First-principles data

compound	case	functional	Si–N(leaving group) distance [Å]	absolute value of the imaginary frequency [cm^-1]
fifth transition state in the aqueous cleavage of the Si-N bond of Si(NH2)2F-N(SiH3)2 (a cluster model of silicon nitride) by H3PO4	3 further explicit waters, etchant at 1 mol/L, associative path; at this point: 2 H transfers	B3LYP-D4/C-PCM	1.892	530